We ran DFT-HSE06 on KTaCl$_2$F$_4$ [P4$_2$/mcm] and found that its calculated band gap is 5.75 eV. When KHg2InSe4 [I222] is calculated with DFT-HSE06, the calculated band gap is 2.10 eV. When ZnMnAs$_2$O$_7$ [P2$_1$/c] is calculated with DFT-HSE06, the calculated band gap is 3.10 eV. When cesium nickel phosphide (CsNiP) [P$\bar{1}$] is calculated with DFT-HSE06, the calculated band gap is 0.00 eV. We ran DFT-r2SCAN on nickel hafnium germanide (Ni$_2$HfGe) [P6$_3$/mmc] and found that its calculated band gap is 0.00 eV. We ran DFT-HSE06 on neptunium titanium sulfide (NpTi$_4$S$_8$) [R$\bar{3}$m] and found that its calculated band gap is 0.07 eV. We ran r²SCAN+rVV10 on C6H14N4S2 [P-1] and found that its calculated band gap is 4.72 eV. We ran DFT-HSE06 on silver gold aluminum oxide (AgAuAl$_2$O$_4$) [P$\bar{6}$m2] and found that its calculated band gap is 1.49 eV. When rubidium lead terbium bromide (RbPbTbBr$_6$) [P$\bar{3}$1c] is calculated with r²SCAN+rVV10 (remark: 4f levels left out), the calculated band gap is 4.51 eV. We ran DFT-r2SCAN on Cu$_2$Se$_3$S [Pm] and found that its calculated band gap is 0.00 eV. When intermetallic DyCuPb [P6$_3$mc] is calculated with DFT-HSE06 (remark: 4f levels left out), the calculated band gap is 0.00 eV. When Rb$_2$B$_{10}$O$_{14}$(OH)$_4$·H$_2$O [P$\bar{1}$] is calculated with DFT-HSE06, the calculated band gap is 7.73 eV. When intermetallic Ta$_2$NbMo$_8$ [C2/m] is calculated with DFT-r2SCAN, the calculated band gap is 0.00 eV. When potassium zinc plutonium oxide (K$_4$ZnPu$_3$O$_{12}$) [Im$\bar{3}$m] is calculated with DFT-HSE06, the calculated band gap is 2.09 eV. We ran DFT-r2SCAN on cuspidine-type Nd$_4$Al$_2$O$_9$ (remark: 4f levels left out) and found that its calculated band gap is 4.59 eV. When intermetallic NbRh [Amm2] is calculated with DFT-r2SCAN, the calculated band gap is 0.00 eV. In experiments on NbRh (phase not stated), the band gap is 0 eV (a metal, no gap).